DFT (LDA) predicts that TiVSi4 [F222] (on the lattice of TiNbSi4) has a DOS within ~0.2 eV of E_F of 0.350 states/eV per atom.